Q: What does r2SCAN give for Cu7O12Sr(1 0 0) [Im-3]?
A: The surface energy is 1.11 J/m².

Q: What does r2SCAN give for spinel Al5CuS8(1 1 0)?
A: The surface energy is 0.67 J/m².

Task: estimate the r2SCAN result for Ni2S6Ta9(10-10) [P-62m] (no spin).
Answer: surface energy 1.24 J/m²

Q: What does r2SCAN give for Ag3LiMg(0 1 0) [P21/m]?
A: The surface energy is 0.85 J/m².

Task: estimate the r²SCAN+D4 result for the (0001) surface of TaMoSe2S2 [P-6m2].
Answer: surface energy 0.16 J/m²

Task: estimate the r2SCAN result for the (10-1) surface of Ti4TaIr [C2/m].
Answer: surface energy 2.08 J/m²

Q: What does r2SCAN give for LaSc2Se4(0 0 1) [Cmcm]?
A: The surface energy is 0.65 J/m².

Task: estimate the r²SCAN+rVV10 result for pseudowollastonite-type O3SiSr(1 0 0).
Answer: surface energy 1.00 J/m²

Q: What does r2SCAN give for AsCuGeTe(11-26) [R3m]?
A: The surface energy is 0.41 J/m².

Q: What does r²SCAN+rVV10 give for MoTa(0 1 0) [Cmmm]?
A: The surface energy is 3.05 J/m².

Q: What does r²SCAN+rVV10 give for ordered KTe0.5S1.5(01-11) [P-3]?
A: The surface energy is 0.27 J/m².

Task: estimate the r2SCAN result for AgPt5Si(1 1 1) [P4/mmm].
Answer: surface energy 1.58 J/m²

Q: What does r2SCAN give for the (11-21) surface of La3ZnAlS7 [P63]?
A: The surface energy is 0.67 J/m².

Q: What does r2SCAN give for ordered Li2Mg0.5Hg0.5(10-11) [P-3m1]?
A: The surface energy is 0.61 J/m².

Q: What does r²SCAN+rVV10 give for OZr3(11-23) [R-3c]?
A: The surface energy is 2.04 J/m².

Q: What does r2SCAN give for Ca16Ge15HfO48(1 1 2) [P-1]?
A: The surface energy is 1.34 J/m².